r²SCAN+rVV10 gives Bi$_4$Mg$_5$Ba (space group P$\bar{3}$m1) a heat of formation of -0.54 eV per atom.